{"formula": "Ti3Pt2NiSi3", "sg": "P3m1", "case": "-1% uniaxial strain along [11-20]", "xc": "PET-OMat-S (machine-learned potential)", "V/N [A^3/atom]": 16.2}
{"formula": "CeNiSi", "sg": "P6_3/mmc", "xc": "PET-OMat-S (machine-learned potential)", "remark": "without LO-TO splitting", "top zone-centre optical mode [cm-1]": 323}
{"formula": "CuNiO2", "sg": "I4_122", "case": "+3% biaxial strain in the (100) plane", "xc": "r²SCAN", "remark": "doubtful", "strain energy [meV per atom]": 12.07}
{"formula": "Co5NiGe4", "sg": "Pm", "xc": "HSE06", "remark": "doubtful", "ΔHf [eV atom⁻¹]": -0.12}
{"formula": "Hf5Mn4Fe", "sg": "P4/mmm", "xc": "r²SCAN", "remark": "doubtful; without LO-TO splitting", "top zone-centre optical mode [cm-1]": 177}
{"formula": "C12H16CdN2S8", "sg": "C2/m", "xc": "r2SCAN0", "calculated minimum direct band gap [eV]": 3.278}
{"formula": "Mg3IrO6", "sg": "R-3", "case": "-1% biaxial strain in the (0001) plane", "xc": "r²SCAN", "optical reflectivity at a wavelength of 589 nm [%]": 30.94, "real refractive index (589 nm)": 1.692, "k (589 nm)": 1.598, "real refractive index (193 nm)": 2.136, "k (193 nm)": 1.285}
{"formula": "Ba2AsH", "sg": "P4/nmm", "xc": "HSE06", "calculated minimum direct band gap [eV]": 1.308, "Voigt–Reuss–Hill shear modulus [GPa]": 19.19, "Hill-averaged Young's modulus [GPa]": 48.76, "C11 [GPa]": 56.82, "C12 [GPa]": 28.56, "C13 [GPa]": 14.67}
{"formula": "LaCoAlGa", "sg": "Cmc2_1", "xc": "r²SCAN", "near-Fermi-level density of states (DOS, window half-width ≈ 0.2 eV) [states/eV per atom]": 0.537}
{"formula": "ZrTa3Pt2Ge4", "sg": "Cm", "case": "+0.5% uniaxial strain along [001]", "xc": "HSE12+SOC", "near-Fermi-level density of states (DOS, window half-width ≈ 0.2 eV) [states/eV per atom]": 0.265}
{"formula": "LuFeSi", "sg": "Pnma", "xc": "GGA-PBEsol", "ΔHf [eV atom⁻¹]": -0.68}
{"formula": "Co3Al4", "sg": "I4/mmm", "case": "+1.5% biaxial strain in the (001) plane", "xc": "PBEsol+DMFT", "long-time d-shell moment in the paramagnet (maximum over sites) [Bohr magnetons]": 0.539, "largest instantaneous d-electron local moment [Bohr magnetons]": 1.425, "effective mass enhancement": 2.057}